Calculated properties

Formula & Symmetry & Case & Functional & Remark & Result \\
\hline
Si$_3$N$_4$ (amorphous, 4.3 NH$_2$ + 4.3 NH per nm²) & - & F atom (in C2F3O2; bonded to C; one of 3 alike) of reacted CF3COOH (split into C2F3O2 (on Si) and H (on N)), θ = 0.86 nm⁻² & r2SCAN ΔSCF on r2SCAN+rVV10 geometries & not checked against measurements; one small patch, and a learned potential made the glass; the surface is metastable, as it has a lower form; other products may be lower & F 1s core-level shift with respect to C-bound F in gaseous CF$_3$COOH -1.69 eV; initial-state contribution to the F 1s core-level shift relative to F bonded to C in gas-phase CF$_3$COOH -0.76 eV; F 1s final-state shift (screening part only) vs. C-bonded F in CF$_3$COOH(g) -0.93 eV \\
alpha-quartz SiO$_2$ & P3$_2$21, No. 154 & defect pair of fluorine substituting for oxygen and carbon substituting for silicon, charge -1, atom: F with 1 Si at 1.66 Å, part of the defect & PBEsol ΔSCF on r2SCAN geometries & such values missed their lab check, which had only other elements & F 1s XPS chemical shift vs. F on the O site (q = +1) -6.23 eV \\
4H-SiC & P63mc & F on C's site, 4H polytype, charge -1, on the C site with 4 Si at 1.88 to 1.90 Å, atom: F with 1 Si at 1.63 Å, part of the defect & PBEsol ΔSCF on r2SCAN geometries & such values missed their lab check, which had only other elements & F 1s XPS chemical shift vs. F on the C site (q = +1) -1.78 eV \\
bare monoclinic HfO2(-111) & - & F atom (in C5HF6O2; bonded to C; F-C 1.33 Å; one of 2 alike) of reacted hexafluoroacetylacetone (enol) (split into C5HF6O2 (on Hf) and H (on O)), coverage 0.76 per nm² & PBEsol ΔSCF on r2SCAN+rVV10 geometries & not checked against measurements; other products may be lower & core-level shift (CLS) of F 1s with respect to F bound to C and 1.34 Å from its heavy neighbour in the free hexafluoroacetylacetone molecule -0.52 eV \\
adsorbate-free W(110) & - & F atom (bonded to 2 W of the surface) of the adsorbed product of the step MoF6 → MoF5* + F*, θ = 0.88 nm⁻² & r2SCAN ΔSCF on r2SCAN+rVV10 geometries & not checked against measurements; the product may have lower forms & ΔBE(F 1s) vs. F bonded to Mo in MoF$_6$(g) (adsorbate-free surface work function Φ added) -3.89 eV; initial-state part of BE(F 1s) + Φ(adsorbate-free surface) − BE(1s of Mo-bonded F in MoF$_6$ gas) -1.02 eV; electronic relaxation part of the work-function-corrected fluorine 1s XPS shift vs. F attached to Mo in MoF$_6$ vapour (Φ of the adsorbate-free surface added) -2.87 eV \\
amorphous InGaZnO$_4$ with 6.9 OH groups/nm² & - & F atom (in ClF; bonded to Cl; accepting an H bond from O) of reacted ClF3 (split into ClF2O (with O from the slab, on In) and F (on In)), θ = 0.86 nm⁻² & r2SCAN ΔSCF on r2SCAN+rVV10 geometries & not checked against measurements; one small patch, and a learned potential made the glass; the surface is metastable, as it has a lower form; other products may be lower; less sure, as electrons probably drifted into a level that the hole pulls down & F 1s XPS chemical shift from gas-phase ClF$_3$ (reference averaged over its chemically distinct F atoms bonded to Cl) -3.87 eV; final-state (screening) part of the F 1s shift (relative to F bonded to Cl in gaseous ClF3, the mean over its unlike such atoms) -2.05 eV \\
clean Si-Co-Si trilayer-terminated CoSi$_2$(111) & - & F atom (bonded to Si of the surface) of reacted hexafluorobutadiene (split into C4F5 (on Co and Si) and F (on Si)), θ = 0.91 nm⁻² & RPBE ΔSCF on r2SCAN+rVV10 geometries & not checked against measurements; other products may be lower & F 1s CLS w.r.t. C-bound F in C$_4$F$_6$(g) (heavy-neighbour distance 1.35 Å, adsorbate-free surface WF added) -3.96 eV \\
bare RuAl(110) & - & F atom (in C4F3; bonded to C; F-C 1.31 Å; one of 2 alike) of reacted hexafluorobutadiene (split into 3 × F (on Al and Ru) and C4F3 (on Al and Ru)), coverage 1.00 per nm² & RPBE ΔSCF on r2SCAN+rVV10 geometries & not checked against measurements; other products may be lower & F 1s CLS w.r.t. C-bound F in C$_4$F$_6$(g) (heavy-neighbour distance 1.31 Å, adsorbate-free surface WF added) -2.55 eV \\
Ir(111)-(2×2) with 0.25 ML of O in fcc sites & - & F atom (bonded to C; one of 3 alike) of intact adsorbed CF3COOH, θ = 0.98 nm⁻² & RPBE ΔSCF on r2SCAN+rVV10 geometries & not checked against measurements; at best metastable, as a reacted form is lower; a bond of the surface opens & ΔBE(F 1s) vs. F bonded to C in CF$_3$COOH(g) (adsorbate-free surface work function Φ added) -1.81 eV \\
Ru(0001)-(2×2) with 0.25 ML of O in hcp sites & - & F atom (bonded to Ru of the surface; one of 2 alike) of reacted SF6 (split into F3S (with no bond to the surface) and 3 × F (on Ru)), θ = 0.99 nm⁻² & PBEsol ΔSCF on r2SCAN+rVV10 geometries & not checked against measurements; other products may be lower & ΔBE(F 1s) vs. F bonded to S in SF$_6$(g) (adsorbate-free surface work function Φ added) -6.38 eV \\
bare cubic TaN(100), distorted & - & F atom (in C4F2; bonded to C; one of 2 alike) of reacted hexafluorobutadiene (split into C4F2 (on N and Ta) and 4 × F (on Ta)), coverage 0.65 per nm² & PBEsol ΔSCF on r2SCAN+rVV10 geometries & not checked against measurements; the thin slab distorts; the surface is metastable, as it has a lower form; the slab is probably too thin, so it may be 0.4 eV off; other products may be lower & F 1s CLS w.r.t. C-bound F in C$_4$F$_6$(g) (heavy-neighbour distance 1.35 Å, adsorbate-free surface WF added) -3.75 eV \\
β-Ga$_2$O$_3$ & C2/m, No. 12 & defect pair of a hydrogen interstitial defect and fluorine substituting for oxygen, charge 0, on the O site with 3 Ga at 1.84 to 1.94 Å, atom: F with 3 Ga at 1.94 to 2.14 Å and 1 O at 2.51 Å, part of the defect & HSE06 ΔSCF on r2SCAN geometries & such values missed their lab check, which had only other elements & F 1s XPS chemical shift vs. F on the O site (q = +1) -0.87 eV \\
clean (110)-oriented NiAl surface & - & F atom (bonded to Al and Ni of the surface; one of 2 alike) of reacted SF4 (split into S (on Al and Ni), 2 × F (on Al and Ni) and 2 × F (on Al)), θ = 1.08 nm⁻² & PBEsol ΔSCF on r2SCAN+rVV10 geometries & not checked against measurements; other products may be lower & F 1s XPS chemical shift (work function of the adsorbate-free surface added) from the average of the chemically distinct F atoms bonded to S in gas-phase SF$_4$ -4.84 eV \\
wurtzite GaN & P63mc & F on N's site next to O on N's site, charge +1, atom: F with 3 Ga at 1.91 to 2.43 Å, part of the defect & r2SCAN ΔSCF & such values missed their lab check, which had only other elements & F 1s XPS chemical shift vs. F on the N site (q = +2) -1.28 eV; F 1s initial-state CLS vs. F_N (q = +2) -1.58 eV; final-state screening term in ΔE$_B$(F 1s) relative to F_N(q = +2) 0.30 eV \\
amorphous Al2O3 with 7.2 OH per nm² & - & F atom (bonded to C) of intact adsorbed CH2F2, coverage 0.90 per nm² & r2SCAN ΔSCF on r2SCAN+rVV10 geometries & not checked against measurements; one small patch, and a learned potential made the glass; the surface is metastable, as it has a lower form & F 1s core-level shift with respect to C-bound F in gaseous CH$_2$F$_2$ -0.09 eV; initial-state contribution to the F 1s core-level shift relative to F bonded to C in gas-phase CH$_2$F$_2$ 0.92 eV; F 1s final-state shift (screening part only) vs. C-bonded F in CH$_2$F$_2$(g) -1.01 eV \\
bare Co(0001) & - & F atom (in F5Mo; bonded to Mo, and to Co of the surface; F-Mo 2.04 Å, F-surface Co 2.02 Å; one of 2 alike) of reacted MoF6 (split into F5Mo (on Co) and F (on Co)), coverage 1.19 per nm² & r2SCAN ΔSCF on r2SCAN+rVV10 geometries & not checked against measurements; other products may be lower & ΔBE(F 1s) vs. F bonded to Mo in MoF$_6$(g) (adsorbate-free surface work function Φ added) -4.68 eV; initial-state part of BE(F 1s) + Φ(adsorbate-free surface) − BE(1s of Mo-bonded F in MoF$_6$ gas) -1.86 eV; electronic relaxation part of the work-function-corrected fluorine 1s XPS shift vs. F attached to Mo in MoF$_6$ vapour (Φ of the adsorbate-free surface added) -2.82 eV \\
Si(100)-(2×1), with one OH and one H on each dimer, and every OH on the same side of the row & - & F atom (bonded to Si of the surface) of reacted hexafluorobutadiene (split into C4F5 (on Si) and F (on Si)), coverage 0.85 per nm² & r2SCAN ΔSCF on r2SCAN+rVV10 geometries & not checked against measurements; other products may be lower & E$_B$(F 1s) − E$_B$(F 1s of gaseous C$_4$F$_6$, site bonded to C at 1.35 Å) -3.53 eV; initial-state part of the F 1s shift (relative to F bonded to C in gaseous C4F6, 1.35 Å from its heavy neighbour) -1.42 eV; final-state (screening) part of the F 1s shift (relative to F bonded to C in gaseous C4F6, 1.35 Å from its heavy neighbour) -2.11 eV \\
anatase TiO$_2$ & I4$_1$/amd, No. 141 & defect pair of fluorine substituting for oxygen and aluminum substituting for titanium, charge 0, atom: F with 1 Al at 1.91 Å, 2 Ti at 2.09 to 2.26 Å and 1 O at 2.42 Å, part of the defect & PBEsol ΔSCF on r2SCAN geometries & such values missed their lab check, which had only other elements & F 1s XPS chemical shift vs. F on the O site (q = +1) 0.03 eV \\
adsorbate-free Cu(111) & - & F atom (bonded to 3 Cu of the surface) of adsorbed atomic F, θ = 1.14 nm⁻² & RPBE ΔSCF on r2SCAN+rVV10 geometries & not checked against measurements & ΔBE(F 1s) vs. F bonded to H in HF(g) (adsorbate-free surface work function Φ added) -6.62 eV \\
bare Mo(110) & - & F atom (in F4Mo; bonded to Mo) of reacted MoF6 (split into F4Mo (on Mo) and 2 × F (on Mo)), coverage 0.89 per nm² & RPBE ΔSCF on r2SCAN+rVV10 geometries & not checked against measurements; other products may be lower & ΔBE(F 1s) vs. F bonded to Mo in MoF$_6$(g) (adsorbate-free surface work function Φ added) -4.58 eV \\
bare Pnma-NiSi(010) (shortest cell edge along b) & - & F atom (bonded to Si of the surface) of reacted SiF4 (split into F3Si (on Si) and F (on Si)), θ = 0.89 nm⁻² & RPBE ΔSCF on r2SCAN+rVV10 geometries & not checked against measurements; the thin slab distorts; the surface is metastable, as it has a lower form; other products may be lower & ΔBE(F 1s) vs. F bonded to Si in SiF$_4$(g) (adsorbate-free surface work function Φ added) -4.81 eV \\
clean C54 TiSi$_2$(001) surface & - & F atom (bonded to C; one of 2 alike) of intact adsorbed CHF3, θ = 0.64 nm⁻² & PBEsol ΔSCF on r2SCAN+rVV10 geometries & not checked against measurements; the thin slab distorts; the surface is metastable, as it has a lower form & ΔBE(F 1s) vs. F bonded to C in CHF$_3$(g) (adsorbate-free surface work function Φ added) -1.34 eV \\
clean (100)-oriented TiN surface & - & F atom (bonded to Ti of the surface; one of 4 alike) of reacted SF6 (split into F2S (with no bond to the surface) and 4 × F (on Ti)), θ = 0.86 nm⁻² & RPBE ΔSCF on r2SCAN+rVV10 geometries & not checked against measurements; other products may be lower & ΔBE(F 1s) vs. F bonded to S in SF$_6$(g) (adsorbate-free surface work function Φ added) -8.30 eV \\
rutile SnO2 & P42/mnm & F on O's site next to N on O's site, charge 0, atom: F with 3 Sn at 2.11 to 2.27 Å and 1 N at 2.68 Å, part of the defect & r2SCAN ΔSCF & such values missed their lab check, which had only other elements & F 1s XPS chemical shift vs. F on the O site (q = +1) -0.71 eV; F 1s initial-state CLS vs. F_O (q = +1) -0.71 eV; final-state screening term in ΔE$_B$(F 1s) relative to F_O(q = +1) 0.00 eV \\